compound  space group  system  theory  remark  result
HfZrO4 (hafnium zirconate)  P21  B incorporated on the Hf sublattice, ordered alloy  DD-RSH-CAM  this method missed its lab check  trap level E_t − E_v (+/−) 1.95 eV; trap depth E_c − E_t (+/−) 4.79 eV
N on O's site with added F near the interface of amorphous Al2O3 on amorphous InGaZnO4  -  0.2 Å into the amorphous InGaZnO4 from interface 1  r²SCAN  one site in one model; includes a wider rearrangement of the stack; its depth differs with its charge; not checked against measurements  F binding energy at fixed charge state q = +4 (free-atom reference, positive = bound) 5.59 eV; F binding energy at fixed charge state q = +3 (free-atom reference, positive = bound) 4.46 eV; energy gain on capture of a free F atom (positive if bound), Fermi level at the a-InGaZnO4 valence band maximum 5.59 eV; F binding energy with E_F at midgap of a-InGaZnO4 (free-atom reference, positive = bound) 5.59 eV; binding energy of F relative to a free F atom (positive if bound), Fermi level at the CBM of amorphous InGaZnO4 3.86 eV
phosphosilicate glass with one P to eight Si (modelled as Si32P4O74)  -  one CH4 molecule  transition-state theory on PBE0-D3(BJ) on r2SCAN+rVV10 geometries  not checked against measurements; the glass is a bond-switching model; uncertain by an order of magnitude or more; a real film may be far more permeable; in some cells the gas only turns or shifts at the saddle, or counted from a lower form of the glass, or one of the path's saddles is unconfirmed, so the barrier may be too low  5-cell median of log₁₀ permeability at 25 °C in the dilute limit, with permeability in mol·m/(m²·s·Pa) -38.8; 5-cell median of log₁₀ permeability at 200 °C in the dilute limit, with permeability in mol·m/(m²·s·Pa) -30.0; 5-cell median of log₁₀ permeability at 400 °C in the dilute limit, with permeability in mol·m/(m²·s·Pa) -25.5; 5-cell median of log₁₀ permeability at 900 °C in the dilute limit, with permeability in mol·m/(m²·s·Pa) -20.8
wurtzite GaN alloyed with Nd at 4.17% of the cation sites  -  no applied stress, one SQS realization with cell contents Ga46Nd2N48  r²SCAN  not checked against measurements  electromechanical coupling coefficient k_t² 1.7 %